First-principles data

| Crystal | Space group | Theory | Remark | Energy of mixing from LaO2 and YO2 in the Amm2 structure [meV/atom] |
|---|---|---|---|---|
| LaY3O8 | Cm, #8 | vdW-DF-cx | doubtful: it includes the strain energy of another functional's geometry | 7.582 |